Calculated properties

| Formula | Space group | Case | Theory | Remark | Axial ⁹¹Zr hyperfine coupling b (A∥ = a + 2b) [MHz] |
|---|---|---|---|---|---|
| HfO$_4$Zr | Pc | Cu$_{Hf}$, polar orthorhombic phase, Hf and Zr in alternate (001) planes, charge 0, spin 3/2, about C1 symmetry, nucleus: Zr with 7 O at 2.03 to 2.29 Å, 3.62 Å from the atom with the most spin | DD-PBE0 on HSE06 geometries | hardly checked against measurements for such a metal; a lower, rearranged state exists; the isotropic part lacks core polarization | -0.85 |
| monoclinic ZrO2 | P21/c | interstitial O, charge +1, spin 1/2, about C1 symmetry, nucleus: Zr with 8 O at 2.07 to 2.59 Å, 2.59 Å from the atom with the most spin | DD-PBE0 on HSE06 geometries | this charge is never the stable one; the isotropic part lacks core polarization | 0.07 |